First-principles data

Q: What does DFT (r2SCAN) give for tetragonal MgAg2SnTe4 (I-4) (uniaxial strain ε = -2.4% along [100])?
A: The cell volume per atom is 33.5 Å3/atom.

Q: What does DFT (r2SCAN) give for CsLaLuF7 (Amm2) (remark: doubtful)?
A: The directional harmonic mean hole mass ⟨1/m_h*⟩⁻¹ is 7.847 m₀.